[HSE06 on r²SCAN geometries (VASP)] cubic gallium monoarsenide in #216, S substituting for As at an extrinsic stacking fault (ESF) on (111), charge +1 (remark: not checked against measurements; uncertain by about 0.005 eV from the potential step across the fault): segregation energy (on the site nearest the fault plane, negative if bound, from the side of the polar fault on which the guest's energy is lower) = -0.001 eV, segregation energy (on the lowest site near the fault, negative if bound, from the side of the polar fault on which the guest's energy is lower) = -0.018 eV
[DFT (PBEsol)] H-saturated Si(100)-2×1 (two H per dimer, one on each Si), band of the rock of CH3 bonded to Si (the highest in wavenumber of 3 such; 3 modes per cell) at the reacting site after the step Si-H* + SiMe3(NMe2) → Si-SiMe3* + HNMe2, 1.2 nm² cell (remark: not checked against measurements; the product may have lower forms): infrared intensity (per cell, field normal to the surface) = 76 km/mol
[r²SCAN+rVV10] amorphous SiO2 surface with 1.4 free OH/nm², etch step (*O)3SiF + HF(g) + H2O(g) → (*O)2SiF2 + *OH + H2O(g) (HF breaking the Si-O back bond, with H2O as the proton's relay), at the Si that starts bonded to F at 1.58, O at 1.62, O at 1.64 and O at 1.66 Å, whose 1.66 Å bond breaks, 1.45 nm² cell (remark: this method missed its lab check on barriers; a lower adsorbed state, with the proton already passed, may exist; one patch of a glass that a learned potential made; one site of one small amorphous model; the surface is metastable, as it has a lower form): activation barrier (from the adsorbed state) = 0.38 eV
[r2SCAN meta-GGA] Cl substituting for Al at the coincidence interface of NiAl(110) with bcc Ta(110), substituting on the most compressed Al site, one solute atom per 0.70 nm², matched at 2:3 surface cells, rotated by 0°, Ta strained by 0.1% and 0.1% (remark: not checked against measurements; an idealized interface, with no sites tried inside the Ta): segregation energy from a substitutional site in bulk NiAl (negative if bound) = -0.10 eV
[harmonic transition-state theory on optB88-vdW//rev-vdW-DF2] the reaction SiF* → F* + Si* on Ni-terminated δ-Ni2Si(100) (axes b < a < c) (remark: the same calculation in rev-vdW-DF2 missed its lab check on barriers): log10 of the forward rate constant in s⁻¹ (200 °C) = 1.6, log10 of the forward rate constant in s⁻¹ (300 °C) = 3.5, log10 of the forward rate constant in s⁻¹ (400 °C) = 4.8
[DD-RSH-CAM] rutile germanium(IV) oxide, tantalum on the germanium site (remark: a further charge may be stable; this method missed its lab check): highest stable charge = 1 e, lowest stable charge = 0.00 e
[harmonic transition-state theory on RPBE//rev-vdW-DF2] Al(CH3)Cl2* → Al(CH3)Cl* + Cl* on Al/Ir-terminated IrAl(110): log10 of the forward rate constant in s⁻¹ (200 °C) = 9.7, log10 of the forward rate constant in s⁻¹ (300 °C) = 10.3, log10 of the forward rate constant in s⁻¹ (400 °C) = 10.7, log10 of the backward rate constant in s⁻¹ (300 °C, per site at unit coverages) = 10.1, log10 of the reaction probability per collision from the gas (300 °C) = -0.1
[r2SCAN meta-GGA] tetragonal elemental tin in #141, slip along [100] on the (010) plane: slip vector length = 5.885 Å
[unimolecular rate theory on ωB97M-V//PBE0-D3(BJ)] gaseous AlF2I, 10 Pa in 100 Pa of N2 (remark: this method missed its lab check on main-group rates): log10 of an upper bound on the total one-step unimolecular decomposition rate in s⁻¹ (100 °C) = -32.9, log10 of an upper bound on the total one-step unimolecular decomposition rate in s⁻¹ (200 °C) = -23.4, log10 of an upper bound on the total one-step unimolecular decomposition rate in s⁻¹ (300 °C) = -17.2, log10 of an upper bound on the total one-step unimolecular decomposition rate in s⁻¹ (400 °C) = -13.0
[r²SCAN+rVV10 on rescaled rev-vdW-DF2 geometries] diffusion of subsurface S toward the Al-terminated RuAl(100) surface, 1.4 S atoms/nm², from its most stable site up to 2.15 Å deep to that on the surface (remark: not checked against measurements; a host atom moved far off its site; metastable, as a structure with a displaced host atom lies over 1 eV lower; the saddle leads to a state with a displaced host atom): overall barrier (without zero-point energy) = 1.06 eV
[ωB97M-V//ωB97X-D3(BJ)] reaction CH3CHFCH3(g) + e⁻ → CH3CHFCH2⁻(g, weakly bound fragment complex) + H(g), parent molecule: 2-fluoropropane (remark: not checked against measurements): thermochemical threshold energy at 0 K = 2.60 eV
[r²SCAN+rVV10] clean Rh(111), surface Rh atom (bonded to H and 9 Rh; level with the adsorbate-free surface's top heavy atom; one of 4 alike) beside reacted SiH3 (split into SiH (on Rh) and 2 × H (on Rh)), coverage 1.01 per nm² (remark: other products may be lower): bond length Rh-H = 1.88 Å, shortest bond length Rh-Rh = 2.63 Å, longest bond length Rh-Rh = 2.74 Å
[LAK on r²SCAN geometries] a-In-Ga-O (cation ratio In:Ga = 1:5), In atom (with a share of the trapped electrons; neighbours O at 2.14, 2.26, 2.36 and 2.56 Å; nearest metal Ga at 2.58 Å; 4.13 Å from the defect) at interstitial H (charge -1; as a hydroxyl; nearest metals Ga at 2.6 Å, Ga at 2.6 Å, Ga at 2.7 Å, Ga at 2.8 Å and Ga at 2.8 Å) (remark: such values missed their lab check, which had only other elements; a learned potential made the glass; metals trap two of the electrons, and in HSE06 such forms are almost never as stable as charge +1; includes a lasting rearrangement of the glass): quadrupole coupling C_Q of ¹¹⁵In = -381 MHz, field-gradient asymmetry η = 0.33
[harmonic transition-state theory on rev-vdW-DF2] bond scission in Ta(NH)Br3* to give TaBr3* and NH* on the N-terminated ε-TaN(10-11) slab (remark: this method missed its lab check on barriers; the saddle has no imaginary mode on a rigid slab; the barrier may be too low, as DFT didn't follow the whole path): log10 of the forward rate constant in s⁻¹ (200 °C) = 6.2, log10 of the forward rate constant in s⁻¹ (300 °C) = 7.4, log10 of the forward rate constant in s⁻¹ (400 °C) = 8.2, log10 of the backward rate constant in s⁻¹ (300 °C, per site at unit coverages) = 5.6
[PBE0-D3(BJ)/SMD//B3LYP-D4 with no outer waters] aqueous conversion of [Hf(HO2)2(OH)2(H2O)2] (distorted pentagonal bipyramidal, singlet, ligand bound by 2 O and 1 OH, protonated at O and coordinated O) to [Hf(HO2)2(OH)2(H2O)] (pentagonal bipyramidal, singlet, ligand bound by 2 O and 2 OH, protonated at coordinated O ×2), balanced by liquid water; ligand, in any protonation state: peroxide (remark: not checked against measurements): standard Gibbs energy change at 25 °C = -7.2 kJ/mol
[RPBE ΔSCF on r²SCAN+rVV10 geometries] gaseous pentakis(dimethylamido)tantalum (Ta(NMe2)5), Ta atom (bonded to 5 N), isolated molecule (remark: its lab check passed, but lacked some of these elements; less sure for a transition metal in a compound): core-level Ta 4f7/2 binding-energy shift (relative to Ta bonded to 5 Cl in gaseous TaCl5) = -4.30 eV
[r2SCAN meta-GGA] an extra O atom in amorphous Ru70Ta30, in one cell, at the highest saddle of the easiest endless path, with nearby atoms Ru 1.99, Ru 2.03, Ru 2.04, Ta 2.16, Ta 2.65 Å away, without zero-point energy (remark: not checked against measurements; a most stable site has a host atom moved to another place, and a lower one may have been missed; for H in metallic glasses such barriers are mostly above the measured ones; a learned potential made the glass): activation energy of diffusion = 2.18 eV
[transition-state theory on HSE06-D3(BJ)//r²SCAN+rVV10] amorphous Al2O3 with 7.2 OH per 100 Å² of surface, MoO2Cl2 adsorbed on a full inhibitor layer of tris(dimethylamino)(methyl)silane (bound by SiMe(NMe2)3 + H* → SiC5H15N2* + C2H7N; 1.8 per nm²), 1.11 nm² cell, gas at 10 Pa (remark: not checked against measurements; one patch of a glass that a learned potential made; the slab has a lower form; with estimated vibrations): log10 of the equilibrium fractional coverage by the intact molecule, ignoring reactions (400 °C) = -4.7
[HSE06 hybrid DFT] beta-trisilicon tetranitride in #176, interstitial silver, in its lowest form at each charge (remark: the supercell may bias an open shell's anisotropy; not checked against measurements): lowest principal value of the elastic dipole (positive if it expands the crystal) (charge 0) = 3.6 eV, middle principal value of the elastic dipole (positive if it expands the crystal) (charge 0) = 9.8 eV, highest principal value of the elastic dipole (positive if it expands the crystal) (charge 0) = 9.8 eV
[rev-vdW-DF2] TiF4* + AlH3* -> AlH3F* + TiF3* on Al-terminated Al3Ti (110): Ti-F distance in the transition state (breaking bond) = 3.00 Å, F-Al distance in the transition state (forming bond) = 2.30 Å, magnitude of the transition state's imaginary frequency (rigid slab) = 163 cm-1, net Bader charge on the adsorbate in the transition state = -3.21 e, zero-point correction to the forward barrier = -0.05 eV
[LAK on r²SCAN geometries] InGaZnO4 (amorphous, low density, 4.75 g/cm³), O atom (bonded to 1 Ga and 2 Zn; 2.69 Å from the defect) at an O vacancy holding one H (charge +1; as H on metal; the missing O was bonded to 2 In and 1 Ga; nearest metals Ga at 1.9 Å, In at 2.4 Å, In at 2.9 Å, Zn at 3.3 Å and Zn at 4.0 Å) (remark: such values missed their lab check; a learned potential made the glass): quadrupole coupling C_Q of ¹⁷O = -3.89 MHz
[r²SCAN+rVV10] non-polar orthorhombic (Pbcn) Hf0.25Zr0.75O2, stress-free, one quasi-random Zr24Hf8O64 cell: shortest edge of the pseudocubic cell = 4.981 Å, middle edge of the pseudocubic cell = 5.201 Å, longest edge of the pseudocubic cell = 5.673 Å
[HSE06 on r²SCAN geometries] amorphous 1:1:4 indium-gallium-zinc oxide, Zn atom (bonded to 4 O; 3.13 Å from the defect) at interstitial H (charge -1; as H on metal; nearest metals Zn at 1.6 Å, Zn at 2.0 Å, Zn at 2.5 Å, Zn at 2.7 Å and Zn at 3.1 Å) (remark: such values missed their lab check; a learned potential made the glass; usually not the lowest form at this charge): quadrupole coupling C_Q of ⁶⁷Zn = -18.4 MHz
[r²SCAN-D4//ωB97X-D3(BJ)] H-loss channel forming As(O)H⁻ in DEA to gaseous As(O)H2 (remark: not checked against measurements): thermochemical threshold energy at 0 K = 0.37 eV
[LAK on r²SCAN geometries] amorphous 2:2:1 indium-gallium-zinc oxide, O atom (bonded to 3 Ga at 1.88 to 1.91 Å), defect-free, quenched sample 1 (remark: such values missed their lab check; a learned potential made the glass): quadrupole coupling C_Q of ¹⁷O = 5.45 MHz
[r2SCAN meta-GGA] As-site-doped GaAs (F-43m) with 8.1×10²⁰ S atoms per cm³ (3.7% of that sublattice), periodic array of neutral dopants, at the undoped r2SCAN lattice (remark: the same calculation in HSE06 missed its lab check): change from spin-orbit coupling in the optical effective mass (undoped host with as many electrons in rigid bands) = 0.0 %
[ωB97M-V//ωB97X-D3(BJ)] the gas-phase dissociative ionization e⁻ + MgH(NMe2) → Mg(NMe2)⁺ + H + 2 e⁻ (remark: not checked against measurements; a ground state's spin is unsure): thermochemical threshold energy at 0 K = 9.92 eV
[PBE0-D3(BJ)//ωB97X-D3(BJ)] the reactant complex of the gas-phase oxidative addition Rh(acac)(CO) + HCl → RhH(acac)Cl(CO), singlet; acac: acetylacetonate (remark: not checked against measurements): enthalpy at 298 K relative to the separated reactants = -79.0 kJ/mol
[r²SCAN ΔSCF on r²SCAN+rVV10 geometries] Ir(111), with a quarter layer of O in fcc hollows (2×2), C atom (in C4F5; bonded to F and C, and to O of the surface) of reacted hexafluorobutadiene (split into F (on Ir) and C4F5 (on Ir and O)), coverage 0.98 per nm² (remark: its lab check passed, but had no case like this; other products may be lower): core-level C 1s binding energy (from the Fermi level, calibrated to one measured line) = 287.81 eV
[rev-vdW-DF2] the reaction CHOH* → HCO* + H* on Si-terminated IrSi(011) (axes b < a < c) (remark: this method missed its lab check): activation barrier from the adsorbed reactant = 0.61 eV
[DFT (PBEsol)] a 6-atom Zn cluster on bare TiN(111), ending in Ti, unreacted with the surface (remark: the same calculation in r2SCAN+rVV10 missed its lab check; a larger cell may hold a lower, longer shape; the slab's magnetism may be an artefact): energy of the heaped or upright form less the flat-lying form = 0.86 eV
[HISS] dangling bond on a silicon atom with two Si and one O nearest neighbors, in the vicinity of the interface of the Si(001)/SiO2/HfO2 stack, 0.5 Å into the Si from interface 4, the lower (001) face of Si against SiO2, total charge 0, reaction: Si-H → bare Si + H on a nearby anion (remark: one path at one site in one model; the same calculation in HSE06 missed its lab check): forward barrier = 2.93 eV